Calculated properties

AlCr3O4Cl4, neutral point defect Va_O (next to 4 Cr) in a sheet, 24-atom supercell / DFT-PBEsol (remark: doubtful) / electron affinity χ 4.99 eV
marcasite-type iron diselenide (0 1 0) surface, thickness t = 8.7 Å / HSEsol (remark: doubtful) / electron affinity χ 4.83 eV
GaAl4P5 (I-4), (100) surface, 8.6 Å film / HSE06@PBE / electron affinity χ 4.67 eV
beta-GaSe (P63/mmc), sheet, 4 layers / PBE+D3 / electron affinity χ 3.91 eV [expt.: GaSe (phase not stated): electron affinity = 3.35 eV]
BiSbSeTe2 (C2/m), sheet, 2 layers / HSE06@PBE / electron affinity χ 4.31 eV
elemental silicon (Si), (0 0 1) facet, film thickness: 15.0 Å, termination: H / HSE06@PBE / electron affinity χ 3.63 eV
CdHg2Te3 (Imm2), (010) surface, 13.8 Å film / DFT-PBEsol / electron affinity χ 4.46 eV
HfMgN2 (1 1 0) surface (I-42d), thickness t = 8.6 Å / DFT-PBE / electron affinity χ 2.67 eV